With PBEsol0, we obtain for In2GaAlAs4 (space group P3m1) a calculated energy gap of 1.17 eV. With PET-OMat-S (machine-learned potential), we obtain for Ni₂Li (space group No. 164) an average volume per atom of 11.1 Å^3/atom. With r2SCAN meta-GGA, we obtain for GaB3Sb2As2 (space group Cm) (+2% uniaxial strain along [010], other dimensions held) a strain energy of 4.320 meV/atom and a stress along the uniaxial loading direction (positive for tension) of 3.731 GPa. Calculations on Ti₃Sn (space group No. 223) with DFT-LDA yield an average volume per atom of 16.8 Å^3/atom. Calculations on MnNi3Ga2 (space group P-3m1) (+1.5% biaxial strain in the (0001) plane, other dimensions held) with GGA-PBEsol yield a wavenumber of the lowest-lying optical phonon at the Brillouin zone centre (negative if imaginary) of 90.26 cm-1. With GGA-PBEsol, we obtain for Hg₃SeTe₂ (space group No. 44) an average volume per atom of 32.5 Å^3/atom. With MACE-MPA-0 (machine-learned potential), we obtain for KNaTa2O6 (space group Fm-3m) (-4.5% biaxial strain in the (001) plane) an average volume per atom of 12.0 Å^3/atom. With r2SCAN meta-GGA, we obtain for Mg₄AsPN₆ (space group No. 8) an E_f of -0.88 eV/atom. Calculations on Al₂HfO₅ (space group No. 15) with r2SCAN meta-GGA yield an average Al-site bond length (6 nearest neighbors) of 1.941 Å. Calculations on K₂YBiS₄ (space group No. 10) (+1.5% uniaxial strain along [100]) with GW (G₀W₀@r2SCAN) yield a calculated energy gap of 3.29 eV. Calculations on B₂NAs (space group No. 115) (-1.6% uniaxial strain along [001]) with CAM-B3LYP yield a calculated direct band gap of 3.838 eV. Calculations on CaTe (space group No. 221) (at 1.5 GPa) with TASK yield a calculated direct band gap of 1.005 eV.